First-principles data

compound  space group  system  theory  result
Cd2TeS  R3m  -  Boltzmann equation in r2SCAN+rVV10  wave-like tunneling fraction of the lattice thermal conductivity at 300 K from the Boltzmann transport equation with r2SCAN 2.00 %; anisotropy factor κ_lat(max)/κ_lat(min) at T = 300 K from the BTE with the r2SCAN meta-GGA 1.15; smallest eigenvalue of the κ_L tensor at 300 K (r2SCAN-BTE) 3.22 W/m-K; average relative linewidth ⟨Γ/ω⟩ at 300 K from the r2SCAN phonon Boltzmann equation 2.40 %; orientation-averaged phonon thermal conductivity at 300 K from r²SCAN Boltzmann transport calculations 3.55 W/m-K
HfVO4  #13  temperature: 300, grain: 20  r2SCAN+U  four-phonon contribution to the total scattering rate of heat-carrying phonons at 300 K (BTE, r2SCAN+U) 4.0 %; thermal-conductivity-weighted median phonon mean free path Λ_50 at 300 K (Boltzmann transport, r2SCAN with Hubbard U) 39.3 nm